DFT results

According to PBEsol on r2SCAN geometries, solute Ru atoms in Ta₂N (space group P3̄1m) (element-rich limits at μi = μi(pure element) or where a vacancy formation energy reaches zero, other compounds neglected) (remark: not checked against measurements; a lower, disordered structure isn't counted; this route is in doubt) has an equilibrium activation energy of diffusion as an interstitial, from its most stable site (Ta-rich) of 5.25 eV and an equilibrium activation energy of diffusion as an interstitial, from its most stable site (N-rich) of 6.83 eV.
According to ωB97X-D3(BJ), the vapor-phase ligand metathesis of Ni(CH₂CHCH₂)₂ with AlH₃ giving NiH(CH₂CHCH₂) and AlH₂(CH₂CHCH₂) has a Ni-H distance (new bond in the first product) of 1.49 Å, a Ni-H Mayer bond order (new bond in the first product) of 0.83, a Hirshfeld charge on the Ni in the first product of 0.13 e, a Al-C distance (new bond in the second product) of 2.01 Å, a Al-C Mayer bond order (new bond in the second product) of 1.56 and a Hirshfeld charge on the Al in the second product of 0.39 e.
According to HSE06 on r2SCAN geometries, an O atom (bonded to 1 In, 1 Ga and 1 Zn; to 2 In, 1 Ga and 1 Zn without the defect; 2.18 Å from the defect) at interstitial H (charge -1; as a hydroxyl; nearest metals Zn at 2.4 Å, In at 2.6 Å, In at 2.8 Å, In at 2.9 Å and In at 3.1 Å) in amorphous In-Ga-Zn oxide (In:Ga:Zn = 5:1:6) (remark: such values missed their lab check; a learned potential made the glass; metals trap two of the electrons, and in HSE06 such forms are almost never as stable as charge +1; includes a lasting rearrangement of the glass) has a quadrupole coupling C_Q of ¹⁷O of -2.09 MHz.
At the transition-state theory with Eckart tunneling on ωB97M-V//ωB97X-D3(BJ) level, the metathesis reaction TiF₄(g) + SiH₃N(CH₃)₂(g) → Ti(N(CH₃)₂)F₃(g) + SiH₃F(g) (remark: not checked against measurements; overstated, as the saddle lies below the reactants) shows a log10 of the reaction probability per collision (100 °C, high-pressure limit) of -6.5, a log10 of the reaction probability per collision (200 °C, high-pressure limit) of -6.4, a log10 of the reaction probability per collision (300 °C, high-pressure limit) of -6.3 and a log10 of the reaction probability per collision (400 °C, high-pressure limit) of -6.2.
According to LAK on r2SCAN geometries, an O atom (bonded to 1 In and 2 Ga; 3.53 Å from the defect) at interstitial H (charge +1; as a hydroxyl; nearest metals Ga at 2.3 Å, In at 2.5 Å, Ga at 2.5 Å, Zn at 2.6 Å and Ga at 2.7 Å) in amorphous InGaZnO4 (cooled at 270 K/ps) (remark: such values missed their lab check; a learned potential made the glass) has a quadrupole coupling C_Q of ¹⁷O of 5.33 MHz.
At the r2SCAN+rVV10 level, tetrakis(dimethylamido)molybdenum adsorbed on pristine C54-TiSi₂(001) (simulation cell cross-section 1.57 nm²) (remark: not checked against measurements; the slab has a lower form) shows a molecular adsorption energy (negative if bound) of -4.54 eV.
At the r2SCAN+rVV10 level, zincblende Al₀.₆₇Sc₀.₃₃N with 4.17% of the cations replaced by Mg and 4.17% of the anions by O (zero stress, one Al₃₀Sc₁₆Mg₂N₄₆O₂ special quasirandom structure (SQS)) shows an effective coordination number of Al of 4.0, a mean bond length of Al of 1.909 Å, an effective coordination number of Sc of 4.0, a mean bond length of Sc of 2.069 Å, an effective coordination number of Mg of 4.0 and a mean bond length of Mg of 2.049 Å.
At the HSE06 ΔSCF on r2SCAN+rVV10 geometries level, a Mo atom (bonded to 2 O and 2 Cl, and to O of the surface) of intact adsorbed MoO2Cl2 on bare MgO(100) (coverage 0.71 per nm²) (remark: its lab check passed, but had no case like this; its calibration, in a metal, may not carry over; a bond of the surface opens; less sure, as electrons probably drifted into a level that the hole pulls down; functionals disagree widely; less sure for a transition metal in a compound) shows a core-level Mo 3d5/2 binding energy (from the vacuum level of the adsorbate-free surface, calibrated to one measured line) of 237.64 eV.
At the CCSD(T)//ωB97X-D3(BJ) level, the gas-phase ion-pair formation e⁻ + AlMe2(OEt) → AlMe(OEt)⁺ + CH3⁻ + e⁻ (remark: not checked against measurements) shows a thermochemical threshold energy at 0 K of 9.79 eV.
According to HSE06+rVV10 on r2SCAN+rVV10 geometries, one Sb atom on free-standing monolayer 1H-WSe2 with O in place of one Se of the upper face (remark: the same calculation in r2SCAN+rVV10 missed its lab check) has a binding energy (at its deepest site, against the free atom, positive if bound) of 0.45 eV, an energy relative to the free atom (at the transition state for passing through) of 4.46 eV, an energy relative to an adatom on the pristine sheet (at its deepest site) of -0.14 eV and an energy relative to an adatom on the pristine sheet (at the transition state for passing through) of 4.77 eV.
According to LAK ΔSCF on r2SCAN geometries, a Ga atom (neighbours O at 1.84, 1.87, 1.87, 1.98 and 2.20 Å; nearest metal Ga at 2.96 Å) in amorphous multicomponent oxide with In, Ga and Zn cations in a mole ratio of 3:1:1 (sample 2, generated by quenching, no defect introduced) (remark: not checked against measurements; a learned potential made the glass) has a core-level Ga 2p binding-energy shift (relative to its element's mean in the defect-free film) of 0.12 eV.
At the rev-vdW-DF2 level, on Mo(110), the step Mo(cyclo-C(CH₂)CHCHCHCHCH)(a) → Mo(a) + cyclo-C(CH₂)CHCHCHCHCH(a) (remark: this method missed its lab check) shows an activation barrier from the adsorbed reactant of 0.65 eV.
According to r2SCAN+rVV10, Y/Ta co-doped tetragonal ZrO₂ (P42/nmc) with 12.5% Y and 12.5% Ta on the cation sites (zero stress, one Zr₂₄Y₄Ta₄O₆₄ special quasirandom structure (SQS)) (remark: not checked against measurements) has a mean optical permittivity of 5.01.
According to DFT-r2SCAN, a free-standing [100] NW (diameter 0.64 nm) of Rh (space group Fm3̄m) (9 atoms per unit cell) has a share of the bulk's bonds lost in the ideal cut (bonds of up to 3.23 Å) of 41 % and a share of undercoordinated atoms in the ideal cut of 89 %.
At the ωB97X-D3(BJ) level, gaseous PH⁺ (doublet, cation of: phosphorus monohydride) shows a zero-point energy of 0.150 eV and a harmonic wavenumber of 2423 cm-1.
At the TASK on r2SCAN geometries level, heavily In-doped ZnO (P6₃mc) at a doping level of 5.9×10²⁰ cm⁻³ (1.39% of Zn replaced) (without spin-orbit coupling, periodic arrangement of neutral dopant atoms, undoped bulk r2SCAN cell dimensions) (remark: not checked against measurements) shows a dopant scattering potential for electrons (rms matrix element times cell volume, between states 0.40 Å⁻¹ apart and 0.54 eV from the band edge) of 180 eV Å³.
At the B2GP-PLYP-D3(BJ)//ωB97X-D3(BJ) level, the dissociative (e,2e) ionization of gas-phase FeH₂(CO)₂ to CO⁺ and neutral FeH₂(CO) (remark: not checked against measurements; a ground state's spin is unsure) shows a thermochemical threshold energy at 0 K of 15.67 eV.
According to r2SCAN+rVV10, MoO₂Cl₂ adsorbed on AlN(0001) with NH₂ on 3/4 of the top Al atoms and NH₃ on the remaining 1/4 (molecularly adsorbed at 1.00 per nm²) (remark: the slab has an unscreened polarization field) has a shortest bond from adsorbate Mo to surface N of 2.39 Å, a shortest hydrogen bond (N-H···O, from the surface's H to the acceptor) of 1.94 Å, a largest change in Mo-Cl bond length on adsorption of 0.100 Å and a largest change in Mo-O bond length on adsorption of 0.017 Å.
At the HSE06-D3(BJ)//r2SCAN+rVV10 level, the etch step (*Ge)2(*GeH)SiF + HF(g) → (*Ge)2SiF2 + *GeH2 (HF breaking the Si-Ge dimer bond; Ge in place of three of the site's Si neighbours) on Si(100)-(2×1):H with one H on each dimer atom (1.18 nm^2 surface supercell) (remark: not checked against measurements) shows an adsorption energy before reaction (negative if bound) of -0.26 eV and a reaction energy (from the separated reactants to the product) of -1.25 eV.
According to DFT-PBEsol, Sc-substituted AlN in the layered hexagonal phase, kept flat, with Sc at 27.1% cation-site occupancy (film constrained in plane to the (0001) net of the wurtzite phase, equibiaxial strain +1%, alloy modeled by one Al₃₅Sc₁₃N₄₈ SQS) (remark: not checked against measurements) has a lattice constant a of 3.267 Å and a lattice constant c of 4.408 Å.
At the DFT-r2SCAN level, an In atom (bonded to 5 O; 2.47 Å from the defect) at interstitial H (charge +1; as a hydroxyl; nearest metals Zn at 2.4 Å, In at 2.5 Å, In at 2.6 Å, In at 2.7 Å and In at 2.7 Å) in amorphous multicomponent oxide with In, Ga and Zn cations in a mole ratio of 4:1:1 (remark: such values missed their lab check, which had only other elements; a learned potential made the glass) shows a quadrupole coupling C_Q of ¹¹⁵In of 234 MHz and a field-gradient asymmetry η of 0.89.
At the B2GP-PLYP-D3(BJ)//ωB97X-D3(BJ) level, gaseous WO2Br2 (name: dibromodioxotungsten) (remark: not checked against measurements) shows an adiabatic ionization energy of 11.45 eV, a vertical electron affinity of 1.48 eV, an adiabatic electron affinity of 2.08 eV and an anion vertical detachment energy of 2.58 eV.
According to rev-vdW-DF2, the Si-terminated HfSi(210) slab with HfI adsorbed (bulk axes b < c < a) has a shortest bond from adsorbate Hf to surface Si of 2.50 Å, a shortest bond from adsorbate Hf to surface Hf of 3.07 Å, a shortest bond from adsorbate I to surface Hf of 3.11 Å and a Hf-I bond length within the adsorbate of 2.80 Å.
At the DFT-HSE06 level, a V_O + NH complex near the a-Al₂O₃/a-InGaZnO₄ interface (z = 2.4 Å into amorphous InGaZnO₄, with z = 0 at interface 1) (remark: one site in one model) shows a net spin moment (charge state +1) of 1 μB and a largest Hirshfeld spin of one atom, on N (charge state +1) of 0.77 μB.